| compound | case | functional | remark | shortest interfacial N-Cu bond, adsorbate N to substrate Cu [Å] | largest change in F–N bond distance upon adsorption [Å] |
|---|---|---|---|---|---|
| NF3 adsorbed on bare Cu(111) | coverage 1.14 per nm², intact | r²SCAN+rVV10 | at best metastable, as a reacted form is lower in r2SCAN+rVV10 | 2.48 | -0.002 |